DFT results

[PET-OMat-S (machine-learned potential)] tetragonal thorium nitride bromide (ThNBr) (space group P4/nmm), (001) biaxial strain, ε = -0.5% (remark: doubtful: it relaxed to a cell whose proportions differ from the given one's by over 8%): lowest optical-branch frequency at the BZ center (negative for an imaginary mode) = 60.84 cm-1
[PBEsol] hexagonal BeKSb (space group P63/mmc): Debye temperature from elastic constants = 294.9 K
[LAK] tetragonal Ag4Nb (space group I4/m), under biaxial strain of -3% in the (001) plane, other dimensions fixed: N(E) within ~0.2 eV of EF = 0.801 states/eV per atom
[PBEsol] BaSrFeTaO6 (space group F-43m) (remark: not the ground state; doubtful: the gap is so narrow that the bands may be inverted): CBM effective mass = 0.65 m_0
[SCAN+rVV10] cubic zinc disulfide (ZnS2) (space group Pa-3): ΔEf = -0.56 eV/atom
[PBEsol] rhombohedral Cd3S6SeZn4 (space group R3m): CBM effective mass = 0.13 m_0
[r2SCAN] delafossite copper(I) aluminate (space group R-3m), (10-10) biaxial strain, ε = +1.5%: E(ε) − E(0) = 6.486 meV atom⁻¹, average in-plane stress (σxx + σyy)/2 (tensile > 0) = 7.096 GPa
[r2SCAN+SOC] hexagonal CMn2Sb (space group P63/mmc): total magnetic moment per atom = 1.31 μB per atom
[LDA] Mg2Rh3In (space group Cmmm): average volume per atom = 14.9 A^3/atom
[PBEsol] tetragonal CuHfSn (space group P4/nmm): bulk modulus K = 129 GPa
[r2SCAN] tetragonal Ge2TaTi2V (space group P-4m2): average volume per atom = 16.0 A^3/atom
[GFN1-xTB (tight binding)] monoclinic Mo2Se6W (space group Cm) (remark: doubtful: it relaxed to a cell whose proportions differ from the given one's by over 8%; without LO-TO splitting): top zone-centre optical mode = 301 cm-1